Simulation summary

BaSrCa$_2$N$_8$ [P2]; DFT-LDA; calculated band gap 0.0 eV